PBE0-D3(BJ)//ωB97X-D3(BJ) run on gas-phase dissociative electron attachment e⁻ + TeCl(OiPr) → TeCl⁻ + OiPr (remark: not checked against measurements) finished: 0 K thermochemical threshold energy = -0.07 eV